[hybrid DFT (HSE06)] Y3MnAl3Ge2 in P-62m, (10-10) surface, 17.9 Å film (remark: not the ground state): density of states within about 0.2 eV of the Fermi level = 0.378 states/eV per atom, spin polarisation near the Fermi level = -5.60 %, largest spin moment on one atom = 3.749 μB
[HISS] NiCuAl3 in R3m, neutral V_Al (next to 6 Al, 3 Cu and 3 Ni), 35-atom cell: density of states within about 0.4 eV of the Fermi level = 0.265 states/eV per atom
[MACE-MPA-0 (machine-learned potential)] Sr2CaP4 in Fdd2, (010) surface, 4.3 Å film: surface energy = 0.6 J/m²
[r2SCAN+D3(BJ)+SOC] InAlPSb in P3m1, (11-20) surface, 6.3 Å film (remark: doubtful: it includes the strain energy of another functional's geometry): surface energy = 0.6 J/m²
[DFT (r2SCAN)] (100)-oriented Ti4VIr3 surface in I4/mmm, 8.7 Å film: mean distance to the nearest neighbour = 2.586 Å, distance between the film's outermost nuclei = 6.788 Å, shortest distance between two atoms = 2.499 Å
[DFT (r2SCAN)] BaCaPb in Pnma, (001) surface, 9.6 Å film: electron affinity = 2.1 eV
[HISS] ScTl2InBr6 in R3, Se_Br (site 2 of 2), 1 in 18: theoretical widest gap near the Fermi level = 1.575 eV, theoretical gap between filled and empty levels = 1.225 eV, net spin moment of the cell = 1 μB, largest spin moment on one atom = 0.271 μB
[r2SCAN+D3(BJ)] Sr2SnI6 in C2/m, sheet, 1 layer: ionization energy = 6.3 eV